DFT results

The reaction Si2Cl6 → Si(SiCl3)Cl2* + Cl* at a full inhibitor layer of aniline (bound by aniline → C6H6N* + ½ H2; 4.5 per nm²), less one molecule per cell, on clean (100)-oriented TiN surface (1.78 nm² surface unit cell) was studied in rev-vdW-DF2//r2SCAN+rVV10 (remark: not checked against measurements; from a constrained structure, not a true saddle; the top may be a constrained point on the way into the layer), where its apparent activation energy relative to the separated reactants equals 0.23 eV and its change in transition-state energy due to the inhibitor (inhibited − uninhibited, most favorable site on each) equals 2.84 eV.

The reaction Ru(chd)(CO)3 → Ru(CO)3* + chd* (Ru(chd)(CO)3 = tricarbonyl(1,3-cyclohexadiene)ruthenium) at a full inhibitor layer of pyridine (bound by pyridine → C5H4N* + ½ H2; 4.7 per nm²), less one molecule per cell, on bare Cu(111) surface (10 Pa gas pressure, 1.48 nm² cell) was studied in transition-state theory on rev-vdW-DF2//r2SCAN+rVV10 (remark: not checked against measurements; from a constrained structure, not a true saddle; the inhibitors move aside, over an unknown barrier; with estimated vibrations), where its Arrhenius activation energy for reaction from the adsorbed state (250 °C) equals 2.87 eV, its lg(k/s⁻¹) for the reaction starting from the adsorbed state, 250 °C equals -13.6, its log10(k_−1/s⁻¹) for the reverse step at 250 °C equals -12.6 and its log10 of the fraction of impinging molecules that react at 250 °C equals -27.3.

Within transition-state theory on rev-vdW-DF2//r2SCAN+rVV10, the reaction N-H* + MoCl5 → N-MoCl4* + HCl on amorphous Si<sub>2</sub>N<sub>2</sub>O (1.7 NH<sub>2</sub>/nm², 3.4 OH/nm², 3.4 NH/nm²) (10 Pa gas pressure, 1.18 nm² cell) (remark: this method missed its lab check on sticking probabilities; its edge-sharing tetrahedra may be unusually reactive; one patch of a glass that a learned potential made; the adsorbed by-product has given its proton to another atom; the slab has a lower form; with estimated vibrations) is found to have a log10(k_−1/s⁻¹) for the reverse step at 250 °C of 2.3.

Within transition-state theory on rev-vdW-DF2//r2SCAN+rVV10, the reaction C3H9Si* + H2 → C3H10Si + H* at a full inhibitor layer of (diethylamino)trimethylsilane (bound by SiMe3(NEt2) → C4H10N* + SiC3H9*; 1.3 per nm²) on bare Mo(110) (1.54 nm² cell, gas at 10 Pa) (remark: r2SCAN+rVV10 missed its lab check on layers' densities and losses; a barrierless path may exist; a lower path may exist; the saddle may be that of another motion) is found to have an Arrhenius activation energy for reaction from the adsorbed state (250 °C) of 0.71 eV, a lg(k/s⁻¹) for the reaction starting from the adsorbed state, 250 °C of 6.3 and a log10 of the fraction of impinging molecules that react at 250 °C of -8.3.

Bis(cyclopentadienyl)cobalt adsorbed on a full inhibitor layer of (dimethylamino)trimethylsilane (bound by SiMe3(NMe2) → SiC5H14N* + ½ H2; 1.9 per nm²) on bare Ru(0001) surface (1.57 nm² surface unit cell) was studied in transition-state theory on r2SCAN+rVV10 (remark: not checked against measurements; with estimated vibrations), where its Arrhenius E<sub>a</sub> for molecular desorption at 250 °C equals 0.52 eV, its log10 A (s⁻¹), molecular desorption, 250 °C equals 16.5, its lg(k<sub>des</sub>/s⁻¹), molecular desorption, T = 150 °C equals 10.2, its lg(k<sub>des</sub>/s⁻¹), molecular desorption, T = 250 °C equals 11.4 and its lg(k<sub>des</sub>/s⁻¹), molecular desorption, T = 350 °C equals 12.2.

The reaction Ru(tmm)(CO)3 → Ru(tmm)(CO)2* + CO (Ru(tmm)(CO)3 = tricarbonyl(trimethylenemethane)ruthenium) at a full inhibitor layer of (dimethylamino)trimethylsilane (bound by SiMe3(NMe2) + H* → SiC3H9* + C2H7N; 3.4 per nm²), less one molecule per cell, on (2×1)-reconstructed Si(100) with each dimer capped by one OH and one H (OH groups all on the same side of the row) (1.18 nm² surface unit cell) was studied in rev-vdW-DF2//r2SCAN+rVV10 (remark: not checked against measurements; from a constrained structure, not a true saddle), where its apparent activation energy relative to the separated reactants equals 1.37 eV, its E<sub>a</sub> from the adsorbed state equals 2.07 eV and its change in transition-state energy due to the inhibitor (inhibited − uninhibited, most favorable site on each) equals 0.20 eV.

(cyclopentadienyl)tris(dimethylamido)hafnium adsorbed on clean (110)-oriented NiAl surface (0.92 nm² surface unit cell) was studied in transition-state theory on optB88-vdW//r2SCAN+rVV10 (remark: not checked against measurements; crowded by its periodic images), where its Arrhenius E<sub>a</sub> for molecular desorption at 250 °C equals 1.29 eV, its lg(k<sub>des</sub>/s⁻¹), molecular desorption, T = 150 °C equals 7.9, its lg(k<sub>des</sub>/s⁻¹), molecular desorption, T = 250 °C equals 10.8 and its lg(k<sub>des</sub>/s⁻¹), molecular desorption, T = 350 °C equals 12.8.

Within rev-vdW-DF2//r2SCAN+rVV10, the reaction HfCp(NMe2)3 → Hf(C5H5)(NMe2)2* + NMe2* (HfCp(NMe2)3 = (cyclopentadienyl)tris(dimethylamido)hafnium) at a full inhibitor layer of 1-octanethiol (bound by OctSH → C8H17S* + ½ H2; 6.1 per nm²), less one molecule per cell, on bare W(110) surface (1.48 nm² surface unit cell) (remark: not checked against measurements; from a constrained structure, not a true saddle; the inhibitors move aside, over an unknown barrier) is found to have an apparent activation energy relative to the separated reactants of 8.68 eV, an E<sub>a</sub> from the adsorbed state of 9.22 eV and a change in transition-state energy due to the inhibitor (inhibited − uninhibited, most favorable site on each) of 11.06 eV.